| Formula | Symmetry | System | Functional | Remark | Result |
|---|---|---|---|---|---|
| LiMgPO4(011) surface | Pnma, #62 | - | r2SCAN | - | γ_surf 1.1 J m-2 |
| ScBe4C2N | R3m, #160 | - | r2SCAN | - | ΔEf -0.7 eV per atom |
| Fe6ZnAlC2 | R-3m | - | r2SCAN | - | magnetic moment per atom 0.0 μB/atom |
| intermetallic Hf2NbFe | P4/nmm, #129 | - | r2SCAN | the magnetic order is undecided | magnetic moment per atom 0.3 μB/atom |
| Zn7Be5Si6O24 | P1, #1 | gap: HSE06, wavelength: 266, thickness: 500 | r2SCAN with independent particles and HSE06's gap | - | variation of the optical absorption onset with polarisation 0.28 eV; absorption coefficient at 266 nm 0.00 per μm; photovoltaic efficiency limit for an absorber thickness of 500 nm 0.0 %; independent-particle electronic dielectric constant 2.75; Abbe value 68.7 |
| cesium tin telluride Cs10Sn4Te3 | I-42m, #121 | - | r2SCAN+rVV10 | - | magnetic moment per atom 0.0 μB/atom |
| Co2Fe6VO8(PO4)3 | Pm, #6 | - | r2SCAN+U | - | theoretical smallest direct gap 1.48 eV |
| nickel molybdenum selenide Ni2MoSe5 | P-6m2, #187 | - | r2SCAN+rVV10 | the magnetic order is undecided | magnetic moment per atom 0.1 μB/atom |